First-principles data

Calculations on N_i near the SiO2/Si3N4 interface (1.2 Å from interface 1 in a-SiO2, bonded to 1 N for q = +3 and to 3 Si for q = -3) with hybrid DFT (HSE06) (remark: one site in one model; the defect moves or rebonds away from this site; its depth differs with its charge) yield a net spin moment (charge state -1) of 0.00 μB, a length of the N atom's shortest bond, to Si (charge state -1) of 1.708 Å and an intrinsic atomic orbital (IAO) charge of the N atom (charge state -1) of -1.17 e.

Calculations on an N vacancy near the interface of pseudomorphic Al0.5Ga0.5N on GaN(0001) (3.5 Å into Al0.5Ga0.5N from interface 1, Ga-face GaN (0001) / Al0.5Ga0.5N, mixed 2 Al, 2 Ga coordination) with hybrid DFT (HSE06) (remark: one site in one model) yield a net spin moment (charge state +1) of 0.00 μB and a shortest distance across the vacancy, Ga-Ga (charge state +1) of 3.13 Å.

Calculations on the F-decorated V_O near the interface between Al2O3 and cation-terminated In0.5Ga0.5As(001) (interface 1 (cation-terminated upper (001) face of In0.5Ga0.5As under Al2O3), 0.1 Å into In0.5Ga0.5As) with hybrid DFT (HSE06) (remark: one site in one model) yield a net spin moment (charge state +1) of 0.00 μB, a length of the F atom's shortest bond, to Al (charge state +1) of 1.758 Å and an intrinsic atomic orbital (IAO) charge of the F atom (charge state +1) of -0.52 e.

With hybrid DFT (HSE06), we obtain for an O vacancy with 2 N in place of 2 O beside it near the interface of monoclinic HfO2(001) on amorphous SiO2 (located in the monoclinic-phase HfO2, 0.2 Å off interface #1) (remark: one site in one model; involves a charge at which two N have bonded as N2 or its anion; the defect moves or rebonds away from this site) a net spin moment (charge state +4) of 0.00 μB.